Computed values

Crystal, Symmetry, Case, Functional, Remark, Result, lab value
Ti3C2 MXene, P63/mmc, at 8 GPa, TPSS, doubtful, electronic density of states near the Fermi level (within about 0.2 eV) 0.275 states/eV per atom, -
AuNiB, "Pmn2_1, No. 31", -, WC, -, electronic density of states near the Fermi level (within about 0.2 eV) 0.185 states/eV per atom, -
ordered W0.5Mo0.5N, "Pmm2, No. 25", -, PBE, -, electronic density of states near the Fermi level (within about 0.2 eV) 0.532 states/eV per atom; average Fermi velocity 5.361 10⁵ m/s; G_H 132.3 GPa; isotropic Young's modulus in the Voigt–Reuss–Hill (VRH) scheme 353.1 GPa, -
Ta2NbC3, "Immm, No. 71", -, AM05, -, electronic density of states near the Fermi level (within about 0.2 eV) 0.321 states/eV per atom, -
rock-salt SnAs, "Fm-3m, No. 225", -, PBEsol, -, electronic density of states near the Fermi level (within about 0.2 eV) 0.306 states/eV per atom; average Fermi velocity 15.28 10⁵ m/s, -
Ni2Cu3, "C2/m, No. 12", -, PBE, doubtful, electronic density of states near the Fermi level (within about 0.2 eV) 0.758 states/eV per atom, -
ordered W0.5Mo0.5OS, "P-6m2, No. 187", -, PBE, -, electronic density of states near the Fermi level (within about 0.2 eV) 0.115 states/eV per atom, -
WCrGe2Si2, "Amm2, No. 38", "+2% biaxial strain in the (100) plane, other dimensions held", r2SCAN, doubtful, electronic density of states near the Fermi level (within about 0.2 eV) 0.103 states/eV per atom, -
WSO6, P4/mmm, -, PBEsol, doubtful, electronic density of states near the Fermi level (within about 0.2 eV) 0.086 states/eV per atom, -
ordered Mg0.5Cd0.5SnSe2, "Cmmm, No. 65", "+1.6% uniaxial strain along [001], other dimensions held", PBE, -, "electronic density of states near the Fermi level (within about 0.2 eV) 0.148 states/eV per atom; energy relative to the unstrained structure 1.568 meV atom⁻¹; σ (uniaxial, tension positive) 1.330 GPa", -
MnFe2Si, "Fm-3m, No. 225", -, LAK, -, electronic density of states near the Fermi level (within about 0.2 eV) 0.918 states/eV per atom; average Fermi velocity 2.922 10⁵ m/s; spin polarization near the Fermi level -24.69 %; largest atomic spin magnetic moment 2.350 μB, -
Nb2CGe, P63/mmc, on the lattice of Nb2CSn, LAK, -, electronic density of states near the Fermi level (within about 0.2 eV) 0.428 states/eV per atom, -
MnFe3B4, "Pm, No. 6", "+2% biaxial strain in the (001) plane, other dimensions held", PBE, -, electronic density of states near the Fermi level (within about 0.2 eV) 0.629 states/eV per atom; spin polarization near the Fermi level -63.70 %; largest atomic spin magnetic moment 1.737 μB, -
Ru3SiGe4, "P3m1, No. 156", -, r2SCAN, -, electronic density of states near the Fermi level (within about 0.2 eV) 0.697 states/eV per atom, -
Ti3CN, "R-3, No. 148", on the lattice of Zr3CN, PBEsol, -, electronic density of states near the Fermi level (within about 0.2 eV) 0.846 states/eV per atom, -
rock-salt HfN, "Fm-3m, No. 225", at 6 GPa, SCAN, -, electronic density of states near the Fermi level (within about 0.2 eV) 0.284 states/eV per atom; average Fermi velocity 11.54 10⁵ m/s, -
WN, "P6_3/mmc, No. 194", -, AM05, -, electronic density of states near the Fermi level (within about 0.2 eV) 0.396 states/eV per atom; average Fermi velocity 8.053 10⁵ m/s, -
Pt2CuAl2, "P3m1, No. 156", on the lattice of Ni2CuAl2, PBE, -, electronic density of states near the Fermi level (within about 0.2 eV) 0.393 states/eV per atom, -
NbTa2O6, "P-3m1, No. 164", "+2.4% biaxial strain in the (0001) plane, other dimensions held", revPBE, -, electronic density of states near the Fermi level (within about 0.2 eV) 0.582 states/eV per atom, -
B2 IrAl, "Pm-3m, No. 221", -, LDA, doubtful, electronic density of states near the Fermi level (within about 0.2 eV) 0.232 states/eV per atom; average Fermi velocity 4.067 10⁵ m/s, -
RhFe, "Cmmm, No. 65", -, WC, -, electronic density of states near the Fermi level (within about 0.2 eV) 1.333 states/eV per atom; average Fermi velocity 3.603 10⁵ m/s; spin polarization near the Fermi level -18.00 %; largest atomic spin magnetic moment 2.718 μB, "RhFe (ordered, Pm-3m): ordered moment 3.1 μB (for Fe, ferromagnetic phase, approximate)"
HfNi2Si2, "I4/mmm, No. 139", -, MS2, -, electronic density of states near the Fermi level (within about 0.2 eV) 0.516 states/eV per atom, -
YScB2N4, "P2/m, No. 10", -, PBE, -, electronic density of states near the Fermi level (within about 0.2 eV) 0.079 states/eV per atom, -
Pt2PdNiSi4, "Pm, No. 6", at 16 GPa, PBEsol, -, electronic density of states near the Fermi level (within about 0.2 eV) 0.253 states/eV per atom, -